DFT results

Q: What does PBEsol + Landauer transport give for chlorine at the Σ5 [001](310) symmetrical tilt grain boundary in fcc rhodium (Rh-site substitution, solute areal density 4.38 nm⁻²) (remark: the same calculation in r2SCAN missed its lab check on pure metals' clean boundaries; the solute changed the boundary's structure; the functionals differ widely on the added resistance; may not be converged)?
A: The added area-specific resistance vs. the undoped boundary is 0.042 fΩ m², the Sharvin-corrected specific resistance is 0.585 fΩ m², the mean probability of electron backscattering at the interface is 57.9 % and the conductance per area from the Landauer formula is 0.9890 ×10¹⁵ S/m².

Task: estimate the LAK + Landauer transport result for Ni at the Σ5 (310)[001] symmetric tilt grain boundary in bcc Mo (substituting for Mo, 1.27 solute atoms per nm²) (remark: the same calculation in r2SCAN missed its lab check on pure metals' clean boundaries; may not be converged).
Answer: added area-specific resistance vs. the undoped boundary 0.1 fΩ m², Sharvin-corrected specific resistance 0.803 fΩ m², mean probability of electron backscattering at the interface 48.7 % and conductance per area from the Landauer formula 0.6065 ×10¹⁵ S/m²